DFT results

zinc-blende InP [F-43m], C–C defect pair (C_P–C_P), charge +2, Cs symmetry by RPBE at r2SCAN's lattice → C–C bond length at the defect (64-site supercell, single k-point) 1.269 Å
2H-WS2, C–C defect pair (C_S–C_S), 2H polytype, at the measured lattice, charge -1, D3h symmetry by r2SCAN → C–C bond length at the defect 1.749 Å, total spin magnetic moment 1 Bohr magnetons
diamond (C), C interstitial, charge -1, D2 but nearly D2d symmetry by HSE06 at r2SCAN's lattice → shortest C–C bond length at the defect 1.292 Å